DFT results

zinc-blende ZnS (F-43m), vacancy of S, net spin 1 μB at charge +1 and 0 μB at charge 0
functional: DD-r²SCAN
remark: one charge is never the lowest (negative U); one vibration describes it poorly; from an extrapolated curve; such barriers missed their lab check, and real ones can be far lower
classical h⁺ capture barrier (CCD curve crossing, q_initial = 0): 0.01 eV

wurtzite GaN (P63mc), Li on Ga's site next to S on N's site, in its lowest form at each charge
functional: DD-r²SCAN
remark: not checked against measurements
relaxation volume of the defect with charge +1, electron chemical potential at the VBM: 12.6 Å3
Ω_rel for q = +1 with EF at the conduction-band minimum: 18.7 Å3
formation energy shift per percent of tensile biaxial (001) strain, q = +1, at EF = EV: -336 meV/%
strain sensitivity of the defect formation energy under [100] uniaxial tensile stress, signed minimum over orientations (q = +1, Fermi level at VBM): -117 meV/%
maximum strain derivative of the defect formation energy over orientations, uniaxial tension along [100], charge state +1, Fermi level at the VBM: -106 meV/%